DFT results

r²SCAN predicts that the Sb_Se defect in CdO3Se (Pnma, No. 62) (dopant: Sb, 25%) has a net spin magnetisation per cell of 1 μ_B and a maximum spin magnetic moment on a single atom of 0.246 μ_B.

optB88-vdW predicts that the neutral V_Zn defect in MgO2Zn (P-4m2, No. 115) (32-atom simulation cell) has a net spin magnetisation per cell of 2 μ_B and a maximum spin magnetic moment on a single atom of 0.324 μ_B.

GGA-PBE gives the neutral Te_W defect in MoTe4W (P-6m2, No. 187) (24-atom simulation cell) (remark: doubtful) a net spin magnetisation per cell of 0.222 μ_B and a maximum spin magnetic moment on a single atom of 0.094 μ_B.

GGA-PBEsol gives the C_N defect (site 2 of 6) in Ga2InN3 (P3m1, No. 156) (site fraction 1/18) (remark: doubtful) a net spin magnetisation per cell of 0.107 μ_B and a maximum spin magnetic moment on a single atom of 0.012 μ_B.

r²SCAN predicts that the Hf_Y defect in M'-type O4TaY (dopant: Hf, 25%) has a net spin magnetisation per cell of 1 μ_B and a maximum spin magnetic moment on a single atom of 0.611 μ_B.

GGA-PBEsol predicts that Ag substituting for Si (site 2 of 2) in GeSi3O8 (C2) (1 in 6) has a net spin magnetisation per cell of 1 μ_B and a maximum spin magnetic moment on a single atom of 0.105 μ_B.

GGA-PBEsol predicts that the Sn_Bi defect (site 2 of 3) in a sheet of Bi3SbTe6 (site fraction 1/6) (remark: doubtful: the moment doesn't fit the electron count, so bands are partly filled on this k-mesh) has a net spin magnetisation per cell of 0.777 μ_B and a maximum spin magnetic moment on a single atom of 0.083 μ_B.

r²SCAN predicts that a neutral N vacancy (next to 3 Si) in Ge3Si3N8 (R3) (28-atom cell) has a net spin magnetisation per cell of 1 μ_B and a maximum spin magnetic moment on a single atom of 0.106 μ_B.